Computed values

Formula & Symmetry & Functional & Density [g/cm³] & Energy above competing phases [meV/atom] & Cohesive energy [eV/atom] \\
\hline
Bi4Se5S & P21/m & r2SCAN+rVV10 & 7.49 & 13 & 3.11 \\